{"formula": "wurtzite boron phosphide(10-10) surface", "case": "thickness t = 13.8 Å", "xc": "r2SCAN meta-GGA", "E_vac − E_CBM [eV]": 4.4}
{"formula": "AlNbO4 (aluminum niobate)", "sg": "Pnc2", "case": "(0 1 0) facet, thickness t = 11.5 Å", "xc": "DFT (PBEsol)", "average nearest-neighbor distance ⟨d_NN⟩ [angstrom]": 1.848, "slab thickness between the outermost nuclei [angstrom]": 11.21, "shortest interatomic distance [angstrom]": 1.779}
{"formula": "AuAg3", "sg": "R-3m", "case": "(11-20) surface, 4.3 Å film", "xc": "EAM (force field)", "surface formation energy [J m-2]": 1.1}
{"formula": "WMoS2Se2", "sg": "Cm", "case": "2D form, 1-layer", "xc": "DFT-LDA", "remark": "doubtful: it includes the strain energy of another functional's geometry", "formation energy [eV per atom]": -0.8}
{"formula": "ordered ZnS0.8Se0.2", "sg": "Cm", "xc": "Stillinger-Weber (force field)", "softest optical mode frequency at q = 0 (negative if unstable) [cm⁻¹]": 95.52}
{"formula": "4H-germanium", "case": "Ga on a lattice site (GaGe) (site 1 of 2), 1 of 32 replaced", "xc": "PBE+rVV10L", "calculated E_LUMO − E_HOMO [eV]": 0.000}
{"formula": "Ge11Si", "sg": "P3m1", "case": "substitutional Ga on the Ge site (GaGe) (site 9 of 11), 9.09% Ga substitution", "xc": "DFT (PBEsol)", "a [angstrom]": 3.993, "c [angstrom]": 19.79, "⟨d_NN⟩ (dopant site, 4-fold coordination) [angstrom]": 2.476, "lattice volume change on a per-atom basis [%]": 0.298}
{"formula": "MgTiCu2(1 1 0) surface", "sg": "P4/mmm", "case": "thickness t = 6.6 Å", "xc": "PET-OMat-S (machine-learned potential)", "surface formation energy [J m-2]": 1.4}
{"formula": "Sc2GaN3(1 1 0) surface", "sg": "I4/mmm", "case": "thickness t = 8.8 Å", "xc": "r2SCAN meta-GGA", "remark": "doubtful: it includes the strain energy of another functional's geometry", "surface formation energy [J m-2]": 1.1}
{"formula": "PtAgCuZn", "case": "film, in (110) orientation,, ≈9-Å-thick layer with the outermost Ag substituted by Cd, indices in the ordered crystal's lattice basis", "xc": "r2SCAN meta-GGA", "remark": "doubtful", "electronic density of states near the Fermi level (within about 0.2 eV) [states/eV per atom]": 0.390}
{"formula": "rock-salt MgS", "sg": "Fm-3m", "xc": "DFT (PBE)", "electron band mass [m_e]": 0.34}
{"formula": "KI", "sg": "Fm-3m", "case": "(001) surface, 14.4 Å film", "observed": "KI (Fm-3m): ionisation energy = 7.19 eV (photoelectric threshold)", "xc": "DFT (PBE)", "E_vac − E_VBM [eV]": 5.7}
{"formula": "PbCdTe2(11-20) surface", "sg": "R-3m", "case": "thickness t = 4.5 Å", "xc": "DFT (PBE)", "surface formation energy [J m-2]": 0.1}
{"formula": "Sr2CaF6(11-20) surface", "sg": "P-3m1", "case": "thickness t = 3.9 Å", "xc": "PBE+D3", "E_vac − E_VBM [eV]": 6.7}
{"formula": "CsKAg4Cl4IBr", "sg": "Pm", "xc": "r²SCAN+D3(BJ)", "calculated band gap [eV]": 2.6}
{"formula": "InGa2As3", "sg": "Imm2", "xc": "HSE03", "calculated smallest valence-to-conduction band gap at the same k-point [eV]": 0.728}
{"formula": "TiMoN2", "sg": "P-6", "case": "substitutional Nb on the Mo site (NbMo) (site 1 of 3), 16.7% Nb substitution", "xc": "DFT-LDA", "electronic density of states near the Fermi level (within about 0.4 eV) [states/eV per atom]": 0.194}
{"formula": "rhombohedral Bi", "sg": "R-3m", "case": "(10-11) surface, 15.1 Å film", "xc": "DFT (PBE)", "remark": "doubtful", "electronic density of states near the Fermi level (within about 0.2 eV) [states/eV per atom]": 0.227}
{"formula": "TiS", "sg": "P-6m2", "xc": "r2SCAN meta-GGA", "remark": "doubtful", "electronic density of states near the Fermi level (within about 0.2 eV) [states/eV per atom]": 0.150}
{"formula": "hafnon (hafnium silicate)", "case": "(1 1 0) facet, thickness t = 7.0 Å", "observed": "bulk HfSiO4 (amorphous): band gap = 6.0 eV", "xc": "HSE06@PBE", "calculated band gap [eV]": 6.0}
{"formula": "delta-gallium selenide", "case": "2D form, 3L", "observed": "GaSe (phase not stated): electron affinity = 3.35 eV", "xc": "HSE06@PBE", "E_vac − E_CBM [eV]": 3.6}
{"formula": "LiZn(0 0 1) surface", "sg": "Fd-3m", "case": "thickness t = 5.9 Å", "xc": "DFT-LDA", "surface formation energy [J m-2]": 1.1}
{"formula": "ZrSi2N4", "sg": "Pm", "xc": "DFT (PBE)", "mean Zr–neighbor distance (4 nearest neighbors) [angstrom]": 2.028}
{"formula": "CuSn4(1 1 0) surface", "sg": "Ccce", "case": "thickness t = 8.5 Å", "xc": "DFT (PBE)", "remark": "doubtful", "electronic density of states near the Fermi level (within about 0.2 eV) [states/eV per atom]": 0.430}